Calculated properties

According to GGA-PBEsol, VCu₃Se₃S (space group R3m) has a harmonic mean of the directional hole effective masses of 0.530 m_0 and a Cu₃VSe₄–Cu₃VS₄ mixing energy (P-43m endmembers as reference) of -2.158 meV atom⁻¹.
At the GGA-PBEsol level, a freestanding sheet of SbGaSe₂S shows a harmonic mean of the directional hole effective masses of 0.397 m_0.
At the r²SCAN level, HfSiC₂ (space group R3m) (remark: doubtful) shows a harmonic mean of the directional hole effective masses of 1.138 m_0.
At the GGA-PBEsol level, Ta₂AgNaCs₄S₈ (space group F222) shows a harmonic mean of the directional hole effective masses of 1.746 m_0 and a Cs₂AgTaS₄–Cs₂NaTaS₄ mixing energy (Fddd endmembers as reference) of 15.67 meV atom⁻¹.
At the r²SCAN+D3(BJ) level, a freestanding sheet of In₄Se₃S (space group C2/m) (layer count 1) (remark: doubtful) shows a harmonic mean of the directional hole effective masses of 4.039 m_0.
At the DFT-LDA level, a freestanding sheet of Ga₂SeS (space group P6₃mc) (3-layer) shows a harmonic mean of the directional hole effective masses of 3.110 m_0.
At the r²SCAN level, Sc₂CaCO₂ (space group I4/mmm) (remark: doubtful) shows a harmonic mean of the directional hole effective masses of 0.471 m_0.
At the GGA-PBEsol level, SnBaO₂ (space group P2₁/c) shows a harmonic mean of the directional hole effective masses of 0.767 m_0, a Voigt–Reuss–Hill shear modulus of 26.23 GPa and a VRH-averaged elastic modulus E of 67.97 GPa.
According to GGA-PBEsol, tetragonal HfSrO₃ (space group I4/mcm) has a harmonic mean of the directional hole effective masses of 2.250 m_0 and a largest normal-mode wavenumber at the simulation cell's Brillouin-zone center of 827.5 cm-1.
According to GGA-PBE, Ga₆Al₂PAs₇ (space group Cm) has a harmonic mean of the directional hole effective masses of 0.106 m_0 and a Ga₈PAs₇–Al₈PAs₇ mixing energy (Cm endmembers as reference) of 4.518 meV atom⁻¹.
At the GGA-PBE level, HfTiSi2O8 (space group Imm2) shows a harmonic mean of the directional hole effective masses of 1.701 m_0.
According to r²SCAN, ZnCdIn4O8 (space group F-43m) (remark: doubtful) has a harmonic mean of the directional hole effective masses of 2.808 m_0.
At the r²SCAN+D3(BJ) level, GaAlIn₂Se₂Te₂ (space group Pm) shows a harmonic mean of the directional hole effective masses of 0.190 m_0.
According to GGA-PBEsol, InAl2P2As (space group P3m1) has a harmonic mean of the directional hole effective masses of 0.248 m_0, a Voigt–Reuss–Hill shear modulus of 38.15 GPa, a VRH-averaged elastic modulus E of 97.80 GPa, an elastic constant C11 of 133.1 GPa and an elastic constant C12 of 49.50 GPa.
According to revPBE, TiZrSrBaO₆ (space group Pmmm) (remark: doubtful) has a harmonic mean of the directional hole effective masses of 1.352 m_0.
According to mBJ, Th₂SeS₅ (space group Pm) has a harmonic mean of the directional hole effective masses of 1.610 m_0.
According to GGA-PBEsol, Rb₂N₂O₃Se₃ (space group Pm) (remark: doubtful) has a harmonic mean of the directional hole effective masses of 2.193 m_0.
According to WC, Zn₃CdMg₂O₆ (space group P31m) has a harmonic mean of the directional hole effective masses of 0.603 m_0.
At the GGA-PBEsol level, Ga₃B₃As₂N₄ (space group Cm) (remark: doubtful) shows a harmonic mean of the directional hole effective masses of 0.958 m_0.
At the rev-vdW-DF2 level, MoWO₆ (space group Pmn2₁) shows a harmonic mean of the directional hole effective masses of 1.834 m_0.
According to GGA-PBE, MoCaSrBaO₆ (space group F-43m) (remark: doubtful) has a harmonic mean of the directional hole effective masses of 1.712 m_0.
According to r²SCAN, In₅P₂As₃ (space group R3m) has a harmonic mean of the directional hole effective masses of 0.087 m_0.
According to GGA-PBEsol, Al₃In₃SbP₃As₂ (space group Cm) has a harmonic mean of the directional hole effective masses of 0.209 m_0 and an In₃Al₃P₄As₂–In₃Al₃Sb₄As₂ mixing energy (Cm endmembers as reference) of 14.16 meV atom⁻¹.